Crystal	Space group	Case	Theory	Remark	Result
Mo3Al	Pm-3n	B trapped at a vacancy of Mo, B next to 11 Mo and 1 Al, one Al atom moved from its own site to a site of Mo, including the vacancy's formation, B taken from B2H6 with release of H2, removed Mo referred to the pure element	PBEsol on rescaled r²SCAN geometries	not checked against measurements	solution energy (without zero-point energy) 2.55 eV; solution energy (with zero-point energy from r2SCAN) 2.16 eV
an extra Ni atom in amorphous AlN	-	charge +1, Fermi level at mid-gap, mean over cells' lowest sites	DD-PBE0 on r²SCAN geometries	not checked against measurements; a learned potential made the glass	solution energy (against a free Ni atom) -2.90 eV
ZrB2	P6/mmm	Sc on Zr's site, rich limits set by the pure elements or spontaneous vacancies, ignoring other compounds	optB86b-vdW on r²SCAN geometries	not checked against measurements; may not be converged with the cell's size	solution energy (Zr-rich, Sc from bulk Sc) 0.05 eV; solution energy (B-rich, Sc from bulk Sc) -3.10 eV
PtAl2	Fm-3m	Pd on Pt's site, rich limits set by the pure elements or spontaneous vacancies, ignoring other compounds	RPBE on r²SCAN geometries	not checked against measurements	solution energy (Pt-rich, Pd from bulk Pd) 0.86 eV; solution energy (Al-rich, Pd from bulk Pd) -1.78 eV